DFT results

At the CCSD(T)//ωB97X-D3(BJ) level, the gas-phase dissociation Co(NMe2) → Co + NMe2 (remark: not checked against measurements; a ground state's spin is unsure) shows a bond dissociation energy (BDE) at 0 K of 2.62 eV.
At the r²SCAN+rVV10 level, a shorted KNbO₃ FeCAP (P4mm phase, (001) orientation) with LaO-terminated LaNiO₃(001) on both sides (17 cation planes thick, ending in NbO2, cubic perovskite LaNiO3 strained to fit the film, abrupt single-domain model, at the interface that the polarization points toward) (remark: not checked against measurements) shows an interfacial separation (outermost film cations to first electrode plane) of 2.12 angstrom, an out-of-plane buckling of the electrode's atomic layer adjacent to the film of 0.26 angstrom, an area-normalized Bader charge of the adjacent half-electrode of 0.88 e/nm², an average net Bader charge of the outermost O in the film of -1.30 e and a height of the film's outermost O atom relative to its last cation plane of 0.17 angstrom.
According to TASK on r²SCAN geometries, Te-doped GaAs (F-43m, 8.1×10²⁰ cm⁻³, 3.7% of As sites substituted) (without spin-orbit coupling, periodic arrangement of neutral dopant atoms, undoped bulk r2SCAN cell dimensions) (remark: not checked against measurements) has a Fermi level relative to the conduction band minimum in the rigid-band model of the undoped host with the same number of electrons of 0.693 eV and a rigid-band density of states at the Fermi level of the undoped host at the same electron concentration of 3.7e+21 per eV per cm³.
According to r²SCAN on r²SCAN+rVV10 geometries, a Sn atom (in C6H18N3Sn; bonded to 3 N, and to 2 Ru of the surface) of reacted Sn(NMe2)4 (split into C6H18N3Sn (on Ru) and C2H6N (on Ru)) on O(2×2)/Ru(0001) surface with hcp-site O at 1/4 ML coverage (adsorbed at a surface density of 0.99 × 10¹⁴ per cm²) (remark: other products may be lower) has a Bader charge on Sn in the ground state of 1.54 e, a final-state partial charge on Sn from Bader analysis, including the charge of the core hole of 1.60 e and an increase in the adsorbate's Bader electron population with the core hole (an overestimate of the charge transfer) of 0.89.
According to scalar-relativistic MP2, the Se–Pt pair (neutral atoms, isolated) (most stable electronic state found, E = 0 for the dissociated atoms) (remark: not checked against measurements) has a pair potential V(r) at r = 0.5 Å of 3140.6 eV, a pair potential V(r) at r = 0.6 Å of 1643.6 eV, a pair potential V(r) at r = 0.7 Å of 926.7 eV, a pair potential V(r) at r = 0.8 Å of 554.3 eV, a pair potential V(r) at r = 0.9 Å of 342.0 eV and a pair potential V(r) at r = 1 Å of 212.4 eV.
According to B2GP-PLYP-D3(BJ)//ωB97X-D3(BJ), the gas-phase ion-pair formation e⁻ + AlH3(PMe3) → AlH3⁻ + PMe3⁺ + e⁻ (remark: not checked against measurements) has a thermochemical reaction threshold ΔE(0 K) of 8.54 eV.
According to RPBE, a single Cu adatom on two layers of pseudomorphic W on Mo(110) (remark: the same calculation in r2SCAN+rVV10 missed its lab check on metal adatoms; the added element's arrangement is assumed) has an adatom adsorption energy E_ads (gas-phase atom as zero, negative if bound) of -3.027 eV.
According to ωB97M-V/SMD//B3LYP-D4, the second transition state in the aqueous cleavage of the Si-O bond of Si(OSiH3)2(OH)-OSiH3 (a cluster model of SiO2) by water (helped by NH4⁺) (3 further explicit waters, etchant at 1 mol/L, associative path; at this point: H transfer) has a Wiberg bond index of the Si–O bond to the leaving group of 0.42, a charge of the central Si in Knizia's intrinsic atomic orbital scheme of 1.86 e and a q_IAO(leaving O) of -0.91 e.